{"compound": "rhombohedral MnIn4SnS8", "space_group": "R3m", "method": "r2SCAN+SOC", "MAE per unit volume [MJ/m³]": -0.0082, "magneto-crystalline anisotropy energy E_MCA [meV per magnetic atom]": -0.017}
{"compound": "Zr6CoRh", "space_group": "I4/mmm", "method": "r2SCAN+SOC", "MAE per unit volume [MJ/m³]": -0.094, "magneto-crystalline anisotropy energy E_MCA [meV per magnetic atom]": -0.094}
{"compound": "monoclinic Li2MnS3", "space_group": "C2/m", "method": "r2SCAN+SOC", "MAE per unit volume [MJ/m³]": 0.0049, "magneto-crystalline anisotropy energy E_MCA [meV per magnetic atom]": 0.0029}
{"compound": "rhombohedral Zn2MnF6", "space_group": "R3", "method": "r2SCAN+SOC", "MAE per unit volume [MJ/m³]": -0.0089, "magneto-crystalline anisotropy energy E_MCA [meV per magnetic atom]": -0.0064}
{"compound": "orthorhombic CuMnNbS4", "space_group": "Imma", "method": "r2SCAN+SOC", "MAE per unit volume [MJ/m³]": 0.024, "magneto-crystalline anisotropy energy E_MCA [meV per magnetic atom]": 0.019}
{"compound": "tetragonal ZrTi2In", "space_group": "P4/mmm", "method": "r2SCAN+SOC", "MAE per unit volume [MJ/m³]": -0.63, "magneto-crystalline anisotropy energy E_MCA [meV per magnetic atom]": -0.16}
{"compound": "Fe3Rh4Zn", "space_group": "Pmmm", "method": "r2SCAN+SOC", "MAE per unit volume [MJ/m³]": 0.14, "magneto-crystalline anisotropy energy E_MCA [meV per magnetic atom]": 0.032, "magnetocrystalline anisotropy field μ₀H_A [T]": 0.24, "magnetic hardness parameter": 0.28, "upper bound on (BH)_max [kJ/m³]": 239}
{"compound": "tetragonal W2MnRh9", "space_group": "P4/mmm", "method": "r2SCAN+SOC", "MAE per unit volume [MJ/m³]": 0.29, "magneto-crystalline anisotropy energy E_MCA [meV per magnetic atom]": 0.30, "magnetocrystalline anisotropy field μ₀H_A [T]": 2.7, "magnetic hardness parameter": 2.25, "upper bound on (BH)_max [kJ/m³]": 14}